DFT results

hybrid DFT (HSE06) run on GaAlSb2 (space group P-4m2), Hf on Al's site, an ordered alloy (remark: this method missed its lab check) finished: upper limit of the stable charge-state range = 1 e, lower limit of the stable charge states = 0.00 e
r2SCAN with HSE06 band edges run on ZrHfO4 (space group P-1), Rh_{Zr}, ordered alloy (remark: a further charge may be stable) finished: upper limit of the stable charge-state range = 2 e
hybrid DFT (HSE06) run on cubic Dy2O3, C_{O} finished: upper limit of the stable charge-state range = 6 e
hybrid DFT (HSE06) run on Ga7AlAs8 (space group F-43m), Mn on Ga's site, an ordered alloy, on the 4a site with 4 As neighbours at a mean 2.46 Å (remark: a further charge may be stable; this method missed its lab check) finished: upper limit of the stable charge-state range = 0.00 e, lower limit of the stable charge states = -1 e
hybrid DFT (HSE06) run on cubic TiSrO3, Ba_{Ti} (remark: a further charge may be stable) finished: upper limit of the stable charge-state range = 0.00 e, lower limit of the stable charge states = -2 e
r2SCAN with HSE06 band edges run on cubic Zn3MgSe4 (space group P-43m), Si_{i}, ordered alloy (remark: a lower state may be missing; the guest may have taken a host atom's site) finished: upper limit of the stable charge-state range = 4 e
r2SCAN+rVV10 with HSE06 band edges run on monoclinic As2Se3 (space group C2/m), Pb_{As}, Wyckoff letter i, multiplicity 4, bonded to 3 Se, mean bond length 2.47 Å (remark: this method missed its lab check) finished: upper limit of the stable charge-state range = 0.00 e, lower limit of the stable charge states = -1 e
DD-RSH-CAM run on tetragonal ZnMgSe2 (space group P-4m2), Na_{i}, ordered alloy (remark: a lower state may be missing; this method missed its lab check) finished: upper limit of the stable charge-state range = 1 e, lower limit of the stable charge states = 0.00 e
hybrid DFT (HSE06) run on cubic Al3InP4 (space group P-43m), Mo_{i}, ordered alloy (remark: a lower state may be missing; a further charge may be stable; a charge may not be stable; this method missed its lab check) finished: upper limit of the stable charge-state range = 3 e
r2SCAN with HSE06 band edges run on cubic Zn7MgSe8 (space group F-43m), P_{Se}, ordered alloy, 16e, local environment 3Zn+1Mg, average bond 2.47 Å (remark: a further charge may be stable; this method missed its lab check) finished: upper limit of the stable charge-state range = 0.00 e, lower limit of the stable charge states = -1 e
r2SCAN with HSE06 band edges run on GaAl3P4 (space group P-43m), interstitial W, an ordered alloy (remark: a lower state may be missing; a further charge may be stable; a charge may not be stable) finished: upper limit of the stable charge-state range = 3 e
r2SCAN with HSE06 band edges run on HfSiO4 (space group I41/amd), Cu on Si's site (remark: this method missed its lab check) finished: upper limit of the stable charge-state range = 1 e, lower limit of the stable charge states = -3 e
DD-RSH-CAM run on cubic Sc2O3 (space group Ia-3), Ru_{Sc}, 8a site, CN = 6 (O), d_avg = 2.12 Å (remark: the carriers may be the host's own; a charge may not be stable; a further charge may be stable) finished: upper limit of the stable charge-state range = 4 e
r2SCAN with HSE06 band edges run on zinc-blende CdS (space group F-43m), interstitial Ag (remark: a lower state may be missing) finished: upper limit of the stable charge-state range = 1 e, lower limit of the stable charge states = 0.00 e
hybrid DFT (HSE06) run on cubic Al3InAs4 (space group P-43m), Ti_{Al}, ordered alloy (remark: this method missed its lab check) finished: upper limit of the stable charge-state range = 1 e, lower limit of the stable charge states = -1 e
r2SCAN+rVV10 with HSE06 band edges run on cristobalite-like GeSe2 (space group I-42d), Be_{Ge} (remark: a further charge may be stable) finished: upper limit of the stable charge-state range = 0.00 e, lower limit of the stable charge states = -2 e
DD-RSH-CAM run on cubic BP, K_{B} finished: upper limit of the stable charge-state range = 1 e, lower limit of the stable charge states = -2 e
r2SCAN with HSE06 band edges run on orthorhombic Si2CN4 (space group Aea2), Gd_{C} (remark: a further charge may be stable; this method missed its lab check) finished: upper limit of the stable charge-state range = 3 e, lower limit of the stable charge states = -1 e
hybrid DFT (HSE06) run on rutile GeO2, Mn_{i} (remark: a lower state may be missing; a further charge may be stable; this method missed its lab check) finished: upper limit of the stable charge-state range = 4 e, lower limit of the stable charge states = 0.00 e
hybrid DFT (HSE06) run on α-GeSe (space group Pnma), Pt_{Ge} (remark: a further charge may be stable) finished: upper limit of the stable charge-state range = 0.00 e, lower limit of the stable charge states = -2 e
DD-RSH-CAM run on ordered inverse spinel SnZn2O4 (space group P4_122), Ar_{i} (remark: the carriers may be the host's own; a lower state may be missing; the guest may have taken a host atom's site; a further charge may be stable; this method missed its lab check) finished: upper limit of the stable charge-state range = 2 e
DD-RSH-CAM run on tetragonal AlInP2 (space group P-4m2), W_{Al} (remark: a charge may not be stable) finished: upper limit of the stable charge-state range = 2 e
hybrid DFT (HSE06) run on A-type La2O3, Au_{La} (remark: a charge may not be stable; a further charge may be stable; the carriers may be the host's own) finished: upper limit of the stable charge-state range = 4 e
r2SCAN+rVV10 with HSE06 band edges run on triclinic Ge4Se3S (space group P-1), Nb_{Ge}, chemically ordered alloy, 2i lattice site, coordination shell of 1 S and 2 Se with mean radius 2.53 Å (remark: a charge may not be stable) finished: upper limit of the stable charge-state range = 2 e, lower limit of the stable charge states = -2 e
hybrid DFT (HSE06) run on rhombohedral Bi3SbTe6 (space group R-3m), B_{Te}, ordered compound, not a random alloy, Wyckoff site 3a, 6 × Bi at d_avg = 3.26 Å (remark: a further charge may be stable; this method missed its lab check) finished: upper limit of the stable charge-state range = 5 e, lower limit of the stable charge states = -3 e
DD-RSH-CAM run on galena (PbS) (space group Fm-3m), interstitial Au (remark: a lower state may be missing; this method missed its lab check) finished: upper limit of the stable charge-state range = 1 e, lower limit of the stable charge states = 0.00 e